Simulation summary

1. (11-20)-oriented CdGaAsS surface in R3m, thickness t = 12.1 Å: PBEsol surface energy per unit area 0.53 J/m²
2. MgLa2HfO6 in R-3, (11-20) surface, 5.7 Å film: r2SCAN (remark: doubtful: the reference from which the result counts may be unsound) surface energy per unit area 1.15 J/m²
3. (110)-oriented Mg5Pd4Ni surface in P4/mmm, thickness t = 8.5 Å: r2SCAN surface energy per unit area 1.28 J/m²
4. (110)-oriented TaCo2Al surface in Fm-3m, thickness t = 6.2 Å: SevenNet-l3i5 (machine-learned potential) surface energy per unit area 1.85 J/m²
5. (100)-oriented WTi3Mo2C6 surface in C2/m, thickness t = 9.2 Å: PBEsol surface energy per unit area 3.29 J/m²
6. (100)-oriented Zr2Ti2BiSb surface in I4mm, thickness t = 6.0 Å: PET-MAD-S 1.6 (machine-learned potential) surface energy per unit area 1.61 J/m²
7. (100)-oriented Hf2PdCu2 surface in P4/mbm, thickness t = 13.6 Å: r²SCAN+SOC (remark: doubtful: it includes the strain energy of another functional's geometry) surface energy per unit area 2.03 J/m²
8. (001)-oriented ScIrGa surface in Pnma, thickness t = 3.7 Å: PET-OMat-S (machine-learned potential) surface energy per unit area 1.39 J/m²
9. (100)-oriented CsCaMnCl6 surface in C2, thickness t = 3.5 Å: r²SCAN+rVV10 (remark: doubtful: it includes the strain energy of another functional's geometry) surface energy per unit area 0.23 J/m²
10. (010)-oriented ordered Mg0.2Zn0.8Se0.8Te0.2 surface in Imm2, thickness t = 4.1 Å: SG4 (remark: doubtful: it includes the strain energy of another functional's geometry) surface energy per unit area 0.30 J/m²
11. (11-20)-oriented Pb2CdSnSe4 surface in R3m, thickness t = 4.2 Å: HSE06 surface energy per unit area 0.11 J/m²
12. (010)-oriented Ta5Cr surface in Cmmm, thickness t = 13.6 Å: HISS+SOC (remark: doubtful: it includes the strain energy of another functional's geometry) surface energy per unit area 2.78 J/m²